Simulation summary

Crystal  Space group  Case  Method  Mean density of states in a window of roughly ±0.4 eV centred on EF [states/eV per atom]
PdNiNb  Pmmn  2 + 2 superlattice  r2SCAN  0.663